We ran r²SCAN on Zr2CuAg (P4mm) and found that its Im ε_inter at ħω = 3 eV is 13 and its Im ε_inter at ħω = 5 eV is 7.7.
We ran r²SCAN+rVV10 on monoclinic C14H10CuO4 (P2_1/c) and found that its Bader volume averaged over Cu sites is 11.7 Å^3, its Bader volume averaged over H sites is 6.9 Å^3, its Bader volume averaged over C sites is 10.0 Å^3 and its Bader volume averaged over O sites is 14.9 Å^3.
We ran r²SCAN on rhombohedral AlZn2Pt4Y (R-3m) and found that its EFG tensor eigenvalue V_zz for Y is -3.59 ×10²¹ V/m², its asymmetry parameter η of the Y EFG tensor is 0.00, its EFG tensor eigenvalue V_zz for Zn is 5.61 ×10²¹ V/m², its asymmetry parameter η of the Zn EFG tensor is 0.00, its unsigned quadrupole coupling constant (QCC) of Zn is 16.6 MHz and its highest zero-field quadrupole resonance frequency of the Zn nuclei is 4.97 MHz.
When tetragonal CrAg3O4Cl (P4/nmm) is calculated with r²SCAN, the VB1–VB2 splitting is 0.00 eV.
We ran r²SCAN+U on cubic NiCdRb2F6 (Fm-3m) and found that its occupation n_2p per F atom is 5.8 and its occupied F 2p band centre relative to the VBM is -2.62 eV.
We ran HSE on tetragonal WZrK2N4 (I-4) and found that its calculated smallest direct band-gap energy E_g,dir is 3.55 eV, its calculated band-gap energy (incl. SOC) is 3.49 eV and its calculated direct band gap with SOC is 3.53 eV.
When monoclinic TcNa2Br6 (P2_1/c) is calculated with r²SCAN+rVV10, the electron density-of-states effective mass is 4.6 m_0, the effective density of states at the conduction band edge at 300 K is 2.5e+20 per cm³, the E(next same-spin CB) − E(lowest CB) is 0.05 eV, the effective mass (holes) is 4.4 m_0, the DOS effective mass m*_DOS (holes) is 6.4 m_0 and the effective valence band density of states (300 K) is 4e+20 per cm³.
When Rb3Cr(O2)4 (I-42m) is calculated with r²SCAN, the occupation n_4p per Rb atom is 6.0, the occupied Rb 4p band centre relative to the VBM is -9.97 eV, the occupation n_3d per Cr atom is 3.9, the occupied Cr 3d band centre relative to the VBM is -3.14 eV, the occupation n_2p per O atom is 4.4 and the occupied O 2p band centre relative to the VBM is -3.80 eV.
When tetragonal Cu2PbTlF8 (I-4) is calculated with HSE, the calculated smallest direct band-gap energy E_g,dir is 0.42 eV.
When monoclinic Ba4Ge5Si2 (P2/m) is calculated with r²SCAN, the L* is 72, the CIELAB a* (+ red, − green) is -1, the b* is 1 and the CIELAB chroma C* is 2.
We ran r²SCAN+rVV10 on orthorhombic GaBa2AsP (Pmmn) and found that its L* is 62, its CIELAB a* (+ red, − green) is -3, its b* is -2 and its CIELAB chroma C* is 3.
We ran r²SCAN on cubic Cu3Ag4BaF12 (Im-3) and found that its m_e* is 8.40 m_0.